DFT results

Within DFT (r2SCAN), rock-salt ZrC is found to have an electronic density of states near the Fermi level (within about 0.2 eV) of 0.134 states/eV per atom.